Computed values

tetragonal Ga4Pd2Mg (P4_2/mnm, No. 136)
functional: DFT (r2SCAN)
width of hyperbolic range: 0.00 eV
mean interband ε2 from 800 to 2500 nm: 42